First-principles data

transition-state theory on rev-vdW-DF2//r2SCAN+rVV10 gives HfCl4 adsorbed on a full inhibitor layer of butylphosphonic acid (bound by BuPO3H2 + OH* → PC4H10O3* + H2O; 3.4 per nm²) on amorphous MoO3 with 4.1 OH per nm² (a model of molybdenum's native oxide) (1.46 nm² cell) (remark: not checked against measurements; a structure isn't fully relaxed; one patch of a glass that a learned potential made; with estimated vibrations) an activation energy for molecular desorption from the Arrhenius equation at 250 °C of 0.99 eV, a log10(k_des/s⁻¹) for molecular desorption at 150 °C of 6.0, a log10(k_des/s⁻¹) for molecular desorption at 250 °C of 8.3 and a log10(k_des/s⁻¹) for molecular desorption at 350 °C of 9.8.

rev-vdW-DF2//r2SCAN+rVV10 gives tetrakis(dimethylamido)hafnium adsorbed on Mo(110) surface covered by half a monolayer of oxygen on triply coordinated sites in a (2×1) pattern (supercell area of 1.12 nm²) (remark: not checked against measurements; the adsorbed molecule has a nearly broken bond) a non-dissociative adsorption energy (negative if bound) of -2.77 eV.

ωB97M-V//r2SCAN+rVV10 predicts that the etch step (*Si)3SiH + Cl2(g) → (*Si)2SiHCl + *SiCl (Cl2 breaking the Si-Si back bond) on Si(111) capped by a monolayer of H, one on each topmost Si (cell area 1.15 nm²) (remark: not checked against measurements; a ligand bridges two atoms, which the equation doesn't show; other bonds change too) has a ΔE_rxn (separated reactants → product) of -0.71 eV.

r2SCAN + transition-state theory with a kT/h prefactor predicts that an undercoordinated Si atom with three O neighbours near the interface in model 2 of SiO2 on Si(001) (2.6 Å into the amorphous SiO2 from interface 1, total charge 0, reaction: Si• + H2 → Si-H + H) (remark: one path at one site in one model; the products have a lower arrangement; the same calculation in HSE06 missed its lab check) has a common logarithm of the zero-point-corrected back-reaction rate in s⁻¹ at 125 °C of 10.7 and a common logarithm of the zero-point-corrected back-reaction rate in s⁻¹ at 400 °C of 11.8.